Computed values

According to r2SCAN shifted to the HSE06 gap, CsRu(PO4)2 [R-3] has a refractive index at long wavelengths of 2.05, an electronic permittivity of 4.22, a refractive index at 589 nm of 2.44, a birefringence at long wavelengths of 0.056, a birefringence at 589 nm of 0.361 and an onset of direct absorption at 1 per μm of 2.15 eV.
At the r2SCAN+rVV10 shifted to the HSE06 gap level, Cs4Ge(P2S6)2 [C2/c] shows a refractive index at long wavelengths of 2.09, an electronic permittivity of 4.37, a refractive index at 589 nm of 2.18, a birefringence at long wavelengths of 0.160, a birefringence at 589 nm of 0.187 and a Abbe number of 17.